Computed values

[r2SCAN] cubic perovskite PbMoO3: volume = 13 Å³/atom
[r2SCAN] Sc4CS2 (Cmmm): formation energy = -1.5 eV/atom
[r2SCAN+rVV10] Ge5 I2 Te2 (#164): magnetic moment = 0.0 μB/atom
[harmonic phonons (r2SCAN, with PBEsol's Born charges)] Cu1 F6 K2 Li1 (#225): lowest optical phonon at Γ (negative if imaginary) by r2SCAN = 107 cm⁻¹, highest phonon at Γ without the LO shift by r2SCAN = 509 cm⁻¹, lowest phonon among the waves that double the cell (negative if imaginary) by r2SCAN = 79 cm⁻¹, most imaginary phonon (negative, or 0 if there is none) by r2SCAN = 0 cm⁻¹, top of the phonon spectrum by r2SCAN = 539 cm⁻¹, mean phonon frequency by r2SCAN = 252 cm⁻¹